Simulation summary

transition state for conversion of BHBr2 and H2 into BH2Br and HBr by homogeneous vapor-phase protonolysis, reaction path with spin multiplicity 1 / ωB97X-D3(BJ) / length of the forming H–Br bond 1.63 angstrom / Mayer bond index for the forming H-Br bond 0.51